First-principles data

Q: What does r2SCAN+rVV10 give for B2H6 adsorbed on dried a-SiO$_2$ with strained, exposed Si sites and 1.4 free OH/nm² (1.45 nm² cell) (remark: not checked against measurements; one patch of a glass that a learned potential made; the slab has a lower form)?
A: The energy change on adsorption of the intact molecule (negative if bound) is -0.38 eV.

Q: What does DFT (r2SCAN) give for a Zn atom (bonded to 4 O; 3.68 Å from the defect) at an O vacancy (charge 0; the missing O was bonded to 2 In and 1 Ga; nearest metals Ga at 1.6 Å, In at 1.7 Å, In at 2.2 Å, Zn at 2.7 Å and Ga at 2.7 Å) in a-In–Ga–Zn–O with cation ratio In:Ga:Zn = 1:3:2 (remark: not checked against measurements; a learned potential made the glass; with the core hole its sign may differ)?
A: The initial-state zinc 1s core-electron binding energy minus its mean value in the film without defects is -0.65 eV and the initial-state ΔBE(Zn 1s) vs. the same atom without the defect is -0.48 eV.

Task: estimate the B2GP-PLYP-D3(BJ)//ωB97X-D3(BJ) result for the gas-phase dissociative electron attachment e⁻ + LaCl2(SH) → LaCl2 + SH⁻ (remark: not checked against measurements).
Answer: 0 K thermochemical threshold energy 1.76 eV

Task: estimate the DFT (r2SCAN) result for a Zn atom (bonded to 4 O; 3.77 Å from the defect) at an O vacancy holding two H (charge 0; as two H on metals; the missing O was bonded to 2 Ga and 1 Zn; nearest metals Zn at 1.9 Å, Ga at 1.9 Å, Ga at 2.1 Å, Ga at 3.0 Å and Ga at 3.1 Å) in a-In–Ga–Zn–O with cation ratio In:Ga:Zn = 1:1:4 (remark: not checked against measurements; a learned potential made the glass; includes a lasting rearrangement of the glass; with the core hole its sign may differ).
Answer: initial-state zinc 1s core-electron binding energy minus its mean value in the film without defects -0.01 eV and initial-state ΔBE(Zn 1s) vs. the same atom without the defect 0.04 eV

Q: What does RPBE//rev-vdW-DF2 give for *BHN(CH$_3$)$_2$ → *BN(CH$_3$)$_2$ + *H over Mo(110) (remark: not checked against measurements)?
A: The reaction energy E$_{rxn}$, non-interacting separate adsorbates is -0.05 eV.

Task: estimate the ωB97M-V/SMD//B3LYP-D4 with 12 explicit outer waters and a learned potential's vibrations result for the aqueous conversion of [In(C10H8N2)(H2O)4]³⁺ (octahedral, singlet, ligand bound by 2 ring N) to [In(C10H8N2)(H2O)5]³⁺ (capped trigonal prismatic, singlet, ligand bound by 2 ring N) (balanced by liquid water; ligand, in any protonation state: 2,2′-bipyridine) (remark: not checked against measurements; unsure by about 10 kJ/mol).
Answer: ΔG⦵ at 25 °C 29.0 kJ mol⁻¹

Task: estimate the DD-RSH-CAM result for interstitial Zn in ferroelectric LiNbO3 (R3c) (remark: a lower state may be missing; a further charge may be stable; this method missed its lab check).
Answer: lower end of the stable charge-state range 0.00 e

Task: estimate the transition-state theory on HSE06-D3(BJ)//r2SCAN+rVV10 result for the reaction O-H* + Ru(EtCp)2 → O-Ru(EtCp)* + EtCpH (Ru(EtCp)2 = bis(ethylcyclopentadienyl)ruthenium) at a full inhibitor layer of bis(dimethylamino)dimethylsilane (bound by SiMe2(NMe2)2 + H* → SiC4H12N* + C2H7N; 2.0 per nm²), less one molecule per cell, on amorphous TiO$_2$ surface bearing 4.1 OH groups per nm² (1.46 nm² cell, gas at 10 Pa) (remark: not checked against measurements; from a constrained structure, not a true saddle; one patch of a glass that a learned potential made; with estimated vibrations).
Answer: Arrhenius activation energy for reaction from the adsorbed state (250 °C) 1.34 eV, decadic logarithm of the rate coefficient in s⁻¹ for reaction out of the adsorbed state at 250 °C -0.2 and log10 γ (γ = reaction probability per collision) at 250 °C -15.6

Q: What does DD-PBE0 on HSE06 geometries give for calcium substituting for indium (Ca$_{\mathrm{In}}$) in cubic indium(III) oxide (charge 0, spin 1/2, on the In site with 6 O at a mean 2.18 Å, about C1 symmetry, nucleus: In with 5 O at 2.08 to 2.21 Å, 2.53 Å from the atom with the most spin) (remark: a lower, rearranged state exists)?
A: The C$_Q$(¹¹⁵In) is 113 MHz and the spin-up minus spin-down electron count in the atom's Voronoi cell is -0.007 electrons.

Task: estimate the DFT (r2SCAN) result for hydrogen at an interstitial site neighboring hydrogen at an interstitial site (H$_{\mathrm{i}}$–H$_{\mathrm{i}}$) in zinc blende SiGe (F$\bar{4}$3m) (an ordered alloy, charge 0) (remark: such values missed their lab check; one k-point can split like atoms by about 0.3 eV).
Answer: initial-state Ge 2p core-level shift (CLS) in binding energy vs. pristine bulk, mean over 6 atoms 2.8 Å from the defect centre 0.01 eV and initial-state Ge 2p core-level shift (CLS) in binding energy vs. pristine bulk, mean over 2 atoms 4.8 Å from the defect centre -0.06 eV

Task: estimate the transition-state theory on r2SCAN+rVV10 result for the reaction PH3 → PH2* + H* on bare Si(100), with buckled dimers (p(2×2)) (1.18 nm² cell, gas at 10 Pa) (remark: this method missed its lab check on sticking probabilities; a lower path may exist).
Answer: Arrhenius activation energy for reaction from the adsorbed state (250 °C) 0.32 eV, log10 of the first-order pre-exponential factor for reaction of the adsorbed species in s⁻¹ at 250 °C 12.4, decadic logarithm of the rate coefficient in s⁻¹ for reaction out of the adsorbed state at 250 °C 9.3, log10 of the backward rate constant (s⁻¹) at 250 °C -0.2 and log10 of the site-normalized forward reaction rate in s⁻¹ at 250 °C, treating the reaction as irreversible 4.6

Q: What does B2GP-PLYP-D3(BJ)//ωB97X-D3(BJ) give for gaseous CrO2F⁻ (triplet, anion of: fluorodioxochromium) (remark: the singlet is spin-contaminated, so the true gap may differ much)?
A: The S–T gap E$_{singlet}$ − E$_{triplet}$ (without ZPVE) is 0.29 eV.

Q: What does r2SCAN+rVV10 give for Sb_Te in free-standing monolayer 2H-MoTe$_2$ (remark: a lower bound, as the guest's own compounds aren't counted; not checked against measurements)?
A: The defect formation energy in the neutral charge state, Mo-rich limit, elemental solid Sb reference is 1.00 eV and the defect formation energy in the neutral charge state, Te-rich limit, elemental solid Sb reference is 1.33 eV.

Q: What does DFT (r2SCAN) give for vacancy-assisted silver migration in cubic rhodium metal (Fm$\bar{3}$m) (on Rh's site, paired with a vacancy of Rh) (remark: not checked against measurements)?
A: The barrier to long-range 3D migration is 1.83 eV, the maximum saddle-point energy of the dopant-moving jumps, with the lowest dopant–vacancy pair as zero is 1.04 eV and the solute–vacancy binding energy (positive = attractive) is 0.20 eV.

Q: What does optB88-vdW//rev-vdW-DF2 give for *NH$_3$ → *NH$_2$ + *H over Ru(10$\bar{1}$5) (remark: the same calculation in rev-vdW-DF2 missed its lab check)?
A: The E$_a$ from the adsorbed reactant is 0.89 eV and the transition-state level on the energy profile, with the gas-phase reactant as zero is -0.45 eV.

Q: What does LAK on r2SCAN geometries give for a metal with a share of the trapped electrons at interstitial H (charge -1; with two electrons trapped on metals) in a-In–Ga–Zn–O with cation ratio In:Ga:Zn = 2:1:1 (remark: such values missed their lab check, which had only other elements; a learned potential made the glass; most sites may ionize in a larger cell; some sites aren't minima in HSE06; most sites include a lasting rearrangement of the glass; most sites are probably less stable than at charge +1)?
A: The average magnitude of C_Q = e²qQ/h for ¹¹⁵In over the 7 sites with In–O coordination number 5 is 248 MHz.

Q: What does DFT (r2SCAN) give for the Al-S pair (Al on Cu's site and S on Cu's site) in cubic copper (Fm$\bar{3}$m) (108-site supercell, 5.13 Å apart, on lattice sites 5.05 Å apart, sharing 1 host neighbour)?
A: The nearest S–Cu separation is 2.51 angstrom and the displacement of S from the ideal lattice site is 0.07 angstrom.

Task: estimate the ωB97X-D3(BJ) result for the transition state of the gas-phase reaction RuCp2 + Si(OH)3(Si(OH)3) → Ru(Si(OH)3)Cp + Si(OH)3(cyclo[CHCHCHCHCH]) (singlet path, step 1 of 2; second reactant: a molecular model of an oxygen vacancy, which is an Si-Si bond; surface modeled: silica).
Answer: silicon–carbon distance for the bond that the reaction forms 3.08 angstrom and Si-C Mayer bond order (bond formed by the reaction) 0.04

Task: estimate the r2SCAN+rVV10 result for Hf,C-codoped wurtzite AlN with 2.08% of the cation sites occupied by Hf and 2.08% of the anion sites by C (stress-free, one quasi-random Al47HfCN47 cell, single domain) (remark: not checked against measurements).
Answer: piezoelectric tensor component e$_{33}$ 1.74 C/m2, piezoelectric tensor component e$_{31}$ -0.64 C/m2, piezoelectric tensor component e$_{15}$ -0.30 C/m2 and effective piezoelectric stress coefficient e$_{31}$,f of a clamped film -1.15 C/m2

Q: What does HSE06 on r2SCAN+rVV10 geometries give for an unsupported (001) nanosheet comprising 6 cationic layers of orthorhombic Pca21-Hf$_{0.5}$Zr$_{0.5}$O$_2$ (polar axis c, Hf and Zr in alternate planes, 1×2 cell, with 1 × (O²⁻ added on the positive face and O²⁻ taken off on the negative face) per 53 Å² cell) (remark: not checked against measurements; it may have no barrier to the lower form; only metastable; the k-mesh can miss a band edge)?
A: The electron affinity from the bulk CBM at the positive polar surface is 2.55 eV and the χ (bulk CBM, P⁻ surface) is 3.16 eV.

Q: What does B2GP-PLYP-D3(BJ)//ωB97X-D3(BJ) give for Cl atom elimination from MnCl(CO)2 upon gas-phase electron capture to leave the Mn(CO)2⁻ anion (remark: not checked against measurements; spin-contaminated; a ground state's spin is unsure)?
A: The 0 K thermochemical threshold energy is 3.60 eV.

Q: What does DFT-PBEsol give for vacancy-compensated antipolar Pbca-Hf$_{0.5}$Zr$_{0.5}$O$_2$ (6.25 cation% Gd, 3.12 cation% Ti, 1.56% of O sites vacant) (stress-free, one quasi-random Zr15Hf14Gd2TiO63 cell) (remark: not checked against measurements)?
A: The pseudocubic lattice parameter, shortest axis is 5.039 angstrom, the pseudocubic lattice parameter b$_{pc}$, with a$_{pc}$ ≤ b$_{pc}$ ≤ c$_{pc}$ is 5.066 angstrom and the longest edge of the pseudocubic cell is 5.246 angstrom.

Task: estimate the r2SCAN ΔSCF on r2SCAN+rVV10 geometries result for a Cl atom (bonded to Mo, and to Mg of the surface) of intact adsorbed MoO2Cl2 on bare (100) face of MgO (coverage 0.71 per nm²) (remark: its lab check passed, but had no case like this; a bond of the surface opens).
Answer: Cl 2p3/2 core-electron binding energy (CEBE) from the adsorbate-free substrate's vacuum level on a scale anchored to one measured line 203.23 eV

Q: What does ωB97X-D3(BJ) give for the gas-phase oxidative-addition pathway from RhCl3 + SiH4 to RhH(SiH3)Cl3 (remark: a ground state's spin is unsure)?
A: The Hirshfeld atomic charge on rhodium in reactant 1 is 0.47 e.

Q: What does optB88-vdW//r2SCAN+rVV10 give for the reaction [C5H9O2]* + MoCl5 → Cl* + [C5H9O2]MoCl4* at a full inhibitor layer of pivalic acid (bound by tBuCOOH → C5H9O2* + ½ H2; 3.9 per nm²) on bare (100) face of TiN (1.78 nm² cell) (remark: not checked against measurements; from a constrained structure, not a true saddle; the adsorbed precursor is ionized, so this holds only at about one per cell; the reference layer relaxed to a lower form)?
A: The activation barrier from the adsorbed state is 3.89 eV.

Q: What does DFT (r2SCAN) give for wurtzite-structure ZnO with 8.33% of its cation sites occupied by Be ((0001) film at +2% biaxial strain, one quasi-random Zn44Be4O48 cell) (remark: not checked against measurements)?
A: The ε$_{11}$^S (static, ⊥ c) is 9.22 and the κ$_{33}$ (static, fixed strain) is 10.09.

Q: What does ωB97M-V//ωB97X-D3(BJ) give for gaseous WO(NMe2)2 (name: bis(dimethylamido)oxotungsten)?
A: The W 5d contribution to the hole orbital after ionisation without geometry relaxation is 65 %, the W 6s contribution to the hole orbital after ionisation without geometry relaxation is 31 % and the root-mean-square orbital radius r$_{rms}$ of the electron removed by vertical ionization is 1.5 angstrom.

Q: What does PBE0-D3(BJ)//ωB97X-D3(BJ) give for the gas-phase dissociation PCl → P + Cl (remark: not checked against measurements)?
A: The D_0 is 3.47 eV.

Task: estimate the LDA on r2SCAN+rVV10 geometries result for a shorted capacitor of wurtzite Al0.67Sc0.33N (0001) between Al(111) electrodes (8 cation planes thick, ordered alloy with zigzag chains of the rarer cation, fcc Al strained to fit the film, abrupt single-domain model, with 1 N added for each outermost cation at its top interface, at the bottom electrode) (remark: the same calculation in r2SCAN+rVV10 missed its lab check; an electrode reconstructed; a band edge is near the Fermi level in r2SCAN+rVV10, so carriers may spill into the film; includes any change in the interface's bonding).
Answer: change in electron barrier height on polarisation reversal (pointing away from the electrode minus towards it) -0.22 eV

Q: What does RPBE//rev-vdW-DF2 give for the CH$_3$N(CH$_3$)CH$_2$C(CH$_3$)O–NiSi(010) adsorption system (nickel/silicon surface termination, Miller indices in the b < a < c setting) (remark: the same calculation in rev-vdW-DF2 missed its lab check on binding energies)?
A: The harmonic ΔG$_{ads}$ at 200 °C, 10 Pa is 0.50 eV, the harmonic ΔG$_{ads}$ at 300 °C, 10 Pa is 0.84 eV and the harmonic ΔG$_{ads}$ at 400 °C, 10 Pa is 1.17 eV.

Task: estimate the DFT (r2SCAN) result for a Zn atom (bonded to 3 O; to 4 O without the defect; 1.75 Å from the defect) at an O vacancy (charge 0; the missing O was bonded to 3 In and 1 Zn; nearest metals Zn at 1.7 Å, In at 1.8 Å, In at 2.6 Å, In at 3.1 Å and In at 3.3 Å) in amorphous phase of InGaZnO$_4$ (3 K/ps quench) (remark: not checked against measurements; a learned potential made the glass; with the core hole its sign may differ).
Answer: initial-state zinc 1s core-electron binding energy minus its mean value in the film without defects 0.59 eV and initial-state ΔBE(Zn 1s) vs. the same atom without the defect 0.71 eV

Q: What does DFT (r2SCAN) give for a Ga atom (bonded to 4 O; 3.80 Å from the defect) at an O vacancy (charge +2; the missing O was bonded to 4 Zn; nearest metals Zn at 2.4 Å, Zn at 2.5 Å, Zn at 2.5 Å, Zn at 2.7 Å and Zn at 3.6 Å) in amorphous gallium-zinc oxide (1:5 Ga:Zn) (remark: not checked against measurements; a learned potential made the glass; without the cell's charged background, about 0.2 eV higher per unit of positive charge; with the core hole its sign may differ)?
A: The initial-state gallium 1s core-electron binding energy minus its mean value in the film without defects is 0.19 eV and the initial-state ΔBE(Ga 1s) vs. the same atom without the defect is 0.06 eV.